Task: estimate the DFT-r2SCAN result for the MnPd7P2(116) surface in I4/mmm, No. 139.
Answer: surface energy γ 1.27 J/m^2

Task: estimate the DFT-r2SCAN result for Y2Hf2N3 in R-3m, No. 166 (remark: the magnetic order is undecided).
Answer: largest local moment 0.07 μ_B, saturation magnetization 0.06 T and magnitude of the spin polarisation of the Fermi-level density of states 9 %